Computed values

ordered ScTa₀.₅Nb₀.₅O₄ (space group C2, #5), with the lattice vectors of Y₂TaNbO₈ / DFT-PBE / hole conductivity effective mass (directional harmonic mean): 1.722 mₑ
ordered W₀.₇₅Mo₀.₂₅O₃ (space group I4mm, #107), uniaxially strained by +1.6% along [001], zero transverse strain / DFT-PBEsol (remark: doubtful) / hole conductivity effective mass (directional harmonic mean): 1.639 mₑ
MoSeS (space group C2/m, #12), (100) plane strained biaxially by +2%, remaining dimensions unchanged / r2SCAN+rVV10 / hole conductivity effective mass (directional harmonic mean): 0.758 mₑ
MgSn₅O₆ (space group Pm, #6) / PBE+D3(BJ) / hole conductivity effective mass (directional harmonic mean): 0.835 mₑ